Calculated properties

AgInSn (space group Ima2, #46) by r²SCAN => 11 component of the elastic stiffness tensor in Voigt notation 88.0 GPa, 12 component of the elastic stiffness tensor in Voigt notation 47.5 GPa, 13 component of the elastic stiffness tensor in Voigt notation 48.7 GPa, 22 component of the elastic stiffness tensor in Voigt notation 90.4 GPa, 23 component of the elastic stiffness tensor in Voigt notation 47.3 GPa, 33 component of the elastic stiffness tensor in Voigt notation 89.3 GPa
Li4RhH5 (space group I4/mmm) by r²SCAN => 11 component of the elastic stiffness tensor in Voigt notation 77.4 GPa, 12 component of the elastic stiffness tensor in Voigt notation 23.6 GPa, 13 component of the elastic stiffness tensor in Voigt notation 36.7 GPa, 33 component of the elastic stiffness tensor in Voigt notation 118 GPa, 44 component of the elastic stiffness tensor in Voigt notation 47.6 GPa, 66 component of the elastic stiffness tensor in Voigt notation 34.1 GPa
Y3Pt2Al9 (space group Immm) by r²SCAN => 11 component of the elastic stiffness tensor in Voigt notation 193 GPa, 12 component of the elastic stiffness tensor in Voigt notation 53.9 GPa, 13 component of the elastic stiffness tensor in Voigt notation 54.9 GPa, 22 component of the elastic stiffness tensor in Voigt notation 148 GPa, 23 component of the elastic stiffness tensor in Voigt notation 51.8 GPa, 33 component of the elastic stiffness tensor in Voigt notation 196 GPa
Hg₂ZnSe₃ (space group Cc, #9) by r2SCAN+rVV10 => 44 component of the elastic stiffness tensor in Voigt notation 14.9 GPa, 55 component of the elastic stiffness tensor in Voigt notation 14.5 GPa, 66 component of the elastic stiffness tensor in Voigt notation 20.0 GPa, 15 component of the elastic stiffness tensor in Voigt notation 7.5 GPa, 25 component of the elastic stiffness tensor in Voigt notation -7.2 GPa, 35 component of the elastic stiffness tensor in Voigt notation 0.3 GPa
BaRh2Al9 (space group P6/mmm) by r²SCAN => 11 component of the elastic stiffness tensor in Voigt notation 166 GPa, 12 component of the elastic stiffness tensor in Voigt notation 63.6 GPa, 13 component of the elastic stiffness tensor in Voigt notation 45.3 GPa, 33 component of the elastic stiffness tensor in Voigt notation 159 GPa, 44 component of the elastic stiffness tensor in Voigt notation 71.4 GPa
CuNb₂Se₄S₂ (space group C2/m, #12) by r2SCAN+rVV10 => 44 component of the elastic stiffness tensor in Voigt notation 20.5 GPa, 55 component of the elastic stiffness tensor in Voigt notation 12.4 GPa, 66 component of the elastic stiffness tensor in Voigt notation 7.2 GPa, 15 component of the elastic stiffness tensor in Voigt notation 1.0 GPa, 25 component of the elastic stiffness tensor in Voigt notation 2.8 GPa, 35 component of the elastic stiffness tensor in Voigt notation 16.7 GPa
La₂Pt₈Ge (space group Amm2, #38) by r²SCAN => 44 component of the elastic stiffness tensor in Voigt notation 50.6 GPa, 55 component of the elastic stiffness tensor in Voigt notation 71.2 GPa, 66 component of the elastic stiffness tensor in Voigt notation 50.6 GPa
Hf₃Zr₅N₂ (space group Ibam, #72) by r²SCAN => 44 component of the elastic stiffness tensor in Voigt notation 32.6 GPa, 55 component of the elastic stiffness tensor in Voigt notation 73.0 GPa, 66 component of the elastic stiffness tensor in Voigt notation 81.2 GPa
Ni₂PtCu₂Ga₂ (space group C2/m, #12) by r²SCAN => 11 component of the elastic stiffness tensor in Voigt notation 263 GPa, 12 component of the elastic stiffness tensor in Voigt notation 156 GPa, 13 component of the elastic stiffness tensor in Voigt notation 137 GPa, 22 component of the elastic stiffness tensor in Voigt notation 226 GPa, 23 component of the elastic stiffness tensor in Voigt notation 155 GPa, 33 component of the elastic stiffness tensor in Voigt notation 221 GPa
Sr₂CuRuO₆ (space group Cm, #8) by r²SCAN => 44 component of the elastic stiffness tensor in Voigt notation 27.1 GPa, 55 component of the elastic stiffness tensor in Voigt notation 63.6 GPa, 66 component of the elastic stiffness tensor in Voigt notation 39.1 GPa, 15 component of the elastic stiffness tensor in Voigt notation -12.3 GPa, 25 component of the elastic stiffness tensor in Voigt notation 7.0 GPa, 35 component of the elastic stiffness tensor in Voigt notation 3.5 GPa
BaSr2Y2Cu2PtO10 (space group Cm) by r²SCAN => 11 component of the elastic stiffness tensor in Voigt notation 249 GPa, 12 component of the elastic stiffness tensor in Voigt notation 79.8 GPa, 13 component of the elastic stiffness tensor in Voigt notation 88.2 GPa, 22 component of the elastic stiffness tensor in Voigt notation 230 GPa, 23 component of the elastic stiffness tensor in Voigt notation 58.2 GPa, 33 component of the elastic stiffness tensor in Voigt notation 144 GPa
Ca₂MgPd₃Sb₄ (space group P-4m2, #115) by r²SCAN => 11 component of the elastic stiffness tensor in Voigt notation 90.0 GPa, 12 component of the elastic stiffness tensor in Voigt notation 64.6 GPa, 13 component of the elastic stiffness tensor in Voigt notation 63.1 GPa, 33 component of the elastic stiffness tensor in Voigt notation 129 GPa, 44 component of the elastic stiffness tensor in Voigt notation 18.2 GPa, 66 component of the elastic stiffness tensor in Voigt notation 27.2 GPa
C18H20N4 (space group P-1) by r2SCAN+rVV10 => 45 component of the elastic stiffness tensor in Voigt notation -1.9 GPa, 46 component of the elastic stiffness tensor in Voigt notation 0.5 GPa, 56 component of the elastic stiffness tensor in Voigt notation -1.4 GPa
AgBiP₂S₆ (space group P-1, #2) by r2SCAN+rVV10 => 45 component of the elastic stiffness tensor in Voigt notation -0.4 GPa, 46 component of the elastic stiffness tensor in Voigt notation -2.2 GPa, 56 component of the elastic stiffness tensor in Voigt notation -7.5 GPa
Rh₂B (space group Pnma, #62) by r²SCAN => 44 component of the elastic stiffness tensor in Voigt notation 121 GPa, 55 component of the elastic stiffness tensor in Voigt notation 28.8 GPa, 66 component of the elastic stiffness tensor in Voigt notation 87.1 GPa
Ca2Fe22O33 (space group P1) by r2SCAN+U => 44 component of the elastic stiffness tensor in Voigt notation 69.3 GPa, 55 component of the elastic stiffness tensor in Voigt notation 66.7 GPa, 66 component of the elastic stiffness tensor in Voigt notation 64.1 GPa, 14 component of the elastic stiffness tensor in Voigt notation -7.7 GPa, 15 component of the elastic stiffness tensor in Voigt notation 0.4 GPa, 16 component of the elastic stiffness tensor in Voigt notation -0.5 GPa